Computed values

formula; space group; system; method; remark; heat of formation [eV/atom]
rhombohedral Ti3FeTe6; R-3; -; r2SCAN+rVV10; doubtful: it includes the strain energy of another functional's geometry; -0.6
trigonal CoNi4Ru2Al4; P3m1; -; PBEsol; -; -0.3
BeHg2ZnTe4; R3m; -; PBEsol; -; -0.2
Zr3Mo13; Amm2; -; r2SCAN; -; 0.0
orthorhombic TaCoPtAl5; Pmm2; -; r2SCAN+rVV10; -; -0.5
trigonal AgGaSTe; P3m1; -; PET-OMAD-S (machine-learned potential); doubtful: it includes the strain energy of another functional's geometry; 0.0
monoclinic SbOCl3; C2/m; -; rev-vdW-DF2; -; -0.9
trigonal Ag8Pd; P-3m1; -; LAK; doubtful: it includes the strain energy of another functional's geometry; 0.0
trigonal InSbSSe2; P3m1; -; rev-vdW-DF2; -; -0.4
FeRu3; I4/mmm; -; r2SCAN+rVV10; not the ground state; 0.2
monoclinic HfSnS2Se2; P2/m; -; r2SCAN+rVV10; doubtful: it includes the strain energy of another functional's geometry; -1.1
orthorhombic La4Y4SnGe3S2; Amm2; -; MACE-MPA-0 (machine-learned potential); -; -1.0
tetragonal WPtNi6; P4/mmm; -; AM05; doubtful: it includes the strain energy of another functional's geometry; -0.1
rhombohedral SrSnZr2O6; R3; -; MACE-MPA-0 (machine-learned potential); -; -2.9
trigonal Cd2Be4Se3Te3; P3m1; -; PET-OMat-S (machine-learned potential); -; -0.5
triclinic K2SrZn2Se3S; P1; P1 ordering, 41% unlike pairs; PBEsol; doubtful: it relaxed to a cell whose proportions differ from the given one's by over 8%; -1.2